Simulation summary

Within r2SCAN+rVV10, a neutral S atom on N's site in H-covered GaN(000-1) surface (three out of four top-layer atoms carry H, 1.05 nm² simulation cell) (remark: this method missed its lab check; includes a rearrangement of the surface; its electronic state is in doubt; other bonds change too; the polar slab has an unscreened field) is found to have a segregation energy from the fifth atomic layer to a covered top-layer site (negative if favourable) of -1.66 eV.
Within r2SCAN+rVV10, the band of the O-H stretch of weakly hydrogen-bonded OH bonded to Si (the highest in wavenumber of 3 such; 2 modes per cell) at the reacting site after the step Hf-O-H* + ZrCl4 → Hf-O-ZrCl3* + HCl (earlier: HfCl4 binds at O-H and loses Cl as HCl, then H2O replaces the grafted group's Cl with OH, releasing HCl (three times)) on α-cristobalite SiO2(101) with 4.9 single silanols per nm² (1.6 nm² cell) (remark: the product may have lower forms) is found to have an average length of the stretching bonds of 0.965 Å, an axial component of the bond's Cartesian interatomic force constant of 48.7 eV/Å² and a length of the H···O hydrogen bond of 2.59 Å.
SiH2Cl(ads) → SiHCl(ads) + H(ads) on C54-TiSi2(131) (Si/Ti termination, a < b < c) was studied in RPBE//rev-vdW-DF2 (remark: not checked against measurements), where its reaction energy with each species adsorbed separately equals -0.10 eV.
Within HSE06, the complex formed by hafnium-site titanium and hafnium-site lutetium in monoclinic hafnium(IV) oxide (charge 0, spin 1/2, about C1 symmetry, nucleus: O with 1 Ti at 1.82 Å, 1 Hf at 2.19 Å and 1 Lu at 2.24 Å, 2.58 Å from the atom with the most spin) (remark: the sign means little, as η is near 1) is found to have an e²qQ/h for ¹⁷O of -2.03 MHz and a η of 0.95.
the reaction 3 HfSi(s) + Si3H8(g) → 3 HfSi2(s) + 4 H2(g) was studied in RPBE//rev-vdW-DF2 (remark: not checked against measurements), where its reaction energy from total electronic energies equals -0.26 eV, its ΔG at 200 °C with each gas at 1 bar equals -1.74 eV, its ΔG at 300 °C with each gas at 1 bar equals -2.00 eV and its ΔG at 400 °C with each gas at 1 bar equals -2.28 eV.
the reaction N2H4* → NH2NH* + H* on Rh(211) precovered with 1.7 (Cp) per nm² (1.78 nm² cell) was studied in r2SCAN+rVV10//rev-vdW-DF2 (remark: the same calculation in rev-vdW-DF2 missed its lab check on clean surfaces' barriers; the search may have missed a lower arrangement of the layer; any barrier to entering the layer is left out; the slab's lower magnetic state isn't used), where its E_TS relative to the gas-phase reactant equals -0.98 eV.
Within B2GP-PLYP-D3(BJ)//ωB97X-D3(BJ), the gas-phase dissociation NbF5(NMe3) → NbF4(NMe3) + F (remark: not checked against measurements) is found to have a BDE at 0 K of 5.39 eV.
Within HSE06, a Si atom (bonded to 1 H at 1.67 Å, 1 O at 1.70 Å, 2 Si at 2.31 to 2.32 Å and 1 Ge at 2.36 Å; bonded to the added H; 2.5 Å into the Si0.5Ge0.5 from the interface) at interstitial H (charge -1; 3.3 Å into the Si0.5Ge0.5 from the interface) in a stack of SiO2/Si0.5Ge0.5(001) system with the in-plane lattice parameter fixed to that of Si (remark: one small model of the interface; the alloy is an ordered stand-in) is found to have a ground-state IAO charge of Si of 0.41 e.
SiHI2 on Si-terminated Mo3Si(110) with 3.0 preadsorbed CO per nm² (A = 1.35 nm²) was studied in rev-vdW-DF2 (remark: this method missed its lab check on clean surfaces), where its energy of formation from HI(g), SiH4(g) and H2(g) equals -3.35 eV.
Within PBEsol on HSE06 geometries, Fe on Si's site in zinc-blende SiGe (space group F-43m) (an ordered alloy, charge -2, spin 2, about Td symmetry, nucleus: Ge with 3 Si at 2.38 to 2.39 Å and 1 Fe at 2.43 Å, 2.43 Å from the atom with the most spin, mean of 4 alike) (remark: a mean over unlike nuclei or directions; the isotropic part lacks core polarization) is found to have an isotropic hyperfine coupling A_iso of the ⁷³Ge nucleus of -2.58 MHz and an anisotropic ⁷³Ge hyperfine coupling constant b (A∥ = a + 2b) of -0.78 MHz.
A rhodium interstitial defect in 4H-carborundum (4H polytype, charge +1, spin 1, about C3v symmetry, nucleus: Si with 4 C at 1.85 to 1.88 Å, 4.0 Å from the atom with the most spin, mean of 3 alike) was studied in PBEsol on HSE06 geometries (remark: the ground state is unsure; the isotropic part lacks core polarization), where its isotropic HFCC of ²⁹Si equals -26.3 MHz and its anisotropic ²⁹Si hyperfine constant b (A∥ = a + 2b) equals -3.39 MHz.
Within rev-vdW-DF2, H2(ads) → 2 H(ads) on Al/Ir-terminated IrAl(110), Cl precoverage 8.8 nm⁻² (A = 1.02 nm²) (remark: not checked against measurements; the surface itself rearranges) is found to have a reaction energy with each species adsorbed separately of -0.24 eV.
Magnesium-site titanium in ordered Mg0.5Zn0.5Se (space group P-4m2) (atomically ordered alloy) was studied in HSE06 (remark: this method missed its lab check on levels), where its ZPL (h⁺ capture at q = 0) equals 1.79 eV, its Franck-Condon shift d_FC for capture of a hole by a center of charge 0 equals 0.37 eV, its average phonon energy for hole capture in charge state 0 equals 27 meV, its lower bound on the HR factor for hole capture at charge 0 equals 13.7, its classical hole capture barrier (q = 0) equals 1.38 eV and its E_em (radiative h⁺ capture, initial charge 0) equals 1.42 eV.
Within PBEsol at r2SCAN's lattice, Si on Ga's site next to interstitial F in wurtzite GaN (space group P63mc) (charge 0, Cs symmetry, local vibrational mode: the highest of 10 found about its light atoms) (remark: further local modes may be missing) is found to have a mode frequency (harmonic) of 821 cm⁻¹.
Within rev-vdW-DF2, the band of the Si-O stretch of OH bonded to Si (mixed with the antisymmetric Si-N stretch of NH bonded to two Si; the lower in wavenumber of 2 such; 6 modes per cell) on β-Si3N4(0001) with 6.0 OH and 6.0 NH per nm² (1.5 nm² cell) (remark: not checked against measurements) is found to have an infrared intensity per cell for polarization perpendicular to the surface of 0.0 km/mol.
the rhenium–osmium neutral-atom pair in isolation (most stable electronic state found, E = 0 for the dissociated atoms) was studied in scalar-relativistic Hartree-Fock (remark: not checked against measurements), where its pair potential V(r) at r = 0.45 Å equals 7511.4 eV, its pair potential V(r) at r = 0.5 Å equals 5283.8 eV, its pair potential V(r) at r = 0.6 Å equals 2661.5 eV, its pair potential V(r) at r = 0.7 Å equals 1449.0 eV, its pair potential V(r) at r = 0.8 Å equals 825.1 eV and its pair potential V(r) at r = 0.9 Å equals 482.7 eV.
aqueous [Te(C4H3O6)(OH)4]⁻ (octahedral, singlet, ligand bound by 2 alcohol O, protonated at carboxyl O; ligand, in any protonation state: L-tartrate) was studied in B3LYP-D4/C-PCM with no outer waters, where its shortest bond length from Te to the ligand's alcohol O equals 2.009 Å, its longest bond length from Te to the ligand's alcohol O equals 2.014 Å, its minimum Te–OH bond distance equals 1.940 Å and its longest Te–O(hydroxide) bond length equals 2.004 Å.
Within r²SCAN, Na on Ga's site in beta-Ga2O3 (space group C2/m) (on the Ga site with 6 O neighbours at a mean 2.00 Å, net spin 2 μB at charge +2 and 1 μB at charge +1) (remark: one charge would lose its carrier to a band; the host also self-traps holes; such barriers missed their lab check, and real ones can be far lower) is found to have a classical hole-capture energy barrier from the crossing of the configuration-coordinate curves, initial charge +1 of 0.23 eV.
the reaction Ni(acac)* → Ni* + acac* on Ni/Si-terminated NiSi(010) (axes b < a < c) (acac: acetylacetonate) was studied in r2SCAN+rVV10//rev-vdW-DF2 (remark: the same calculation in rev-vdW-DF2 missed its lab check; the surface itself rearranges; no saddle was found on the path), where its E_a along the proposed path (from the adsorbed reactant) equals 0.69 eV.
one C atom replacing Si in the vicinity of the SiO2/4H-SiC(11-20) interface (2.1 Å deep in the a-SiO2 layer measured from interface 2, bonded to 4 O) was studied in HISS (remark: one site in one model; not converged with the cell's size; the same calculation in HSE06 missed its lab check), where its (+2/+1) charge transition level above the VBM of 4H-SiC equals 0.80 eV.
Within rev-vdW-DF2, RuCl2(CO)3 adsorbed on Ru(0001) precovered with 12.6 Si per nm² (1.59 nm² cell) (remark: this method missed its lab check on clean surfaces; the surface itself rearranges; an adsorbed state may be short-lived; it may split as it lands; the layer has a lower arrangement that the search missed; the search may have missed a lower arrangement of the layer; the clean surface's cell may differ in width) is found to have an adsorption energy relative to that on the clean surface (positive = destabilized) of 1.67 eV.
La on Hf's site next to W on Hf's site in HfZrO4 (space group Pc) (polar orthorhombic phase, Hf and Zr in alternate (001) planes, charge -2, spin 3/2, about C1 symmetry, nucleus: Zr with 7 O at 2.05 to 2.31 Å, 3.46 Å from the atom with the most spin) was studied in HSE06 (remark: hardly checked against measurements for such a metal; the isotropic part is numerically unsure by about 3 MHz; the isotropic part lacks core polarization), where its zirconium-91 principal hyperfine coupling (smallest in magnitude) equals -5.22 MHz, its intermediate-magnitude principal value of the ⁹¹Zr hyperfine tensor equals -5.70 MHz and its ⁹¹Zr hyperfine interaction tensor eigenvalue of greatest magnitude equals -6.73 MHz.
Within HSE06, interstitial zirconium in baddeleyite (zirconium(IV) oxide) (net magnetization 0 μB (q = 0), 1 μB (q = -1), metastable geometry for q = 0) (remark: one vibration describes it poorly; from an extrapolated curve; such values missed their lab check) is found to have a Huang–Rhys factor S for relaxation in charge state -1 from the geometry of charge state 0 of 43.
Si on La's site next to Sr on La's site in hexagonal La2O3 (space group P-3m1) (charge +1, spin 1/2, about C1 symmetry, nucleus: La with 7 O at 2.35 to 2.70 Å, 2.7 Å from the atom with the most spin) was studied in r2SCAN on HSE06 geometries (remark: a lower, rearranged state exists; the isotropic part lacks core polarization), where its ¹³⁹La Fermi contact hyperfine coupling equals -14.3 MHz and its anisotropic ¹³⁹La hyperfine coupling constant b (A∥ = a + 2b) equals -1.84 MHz.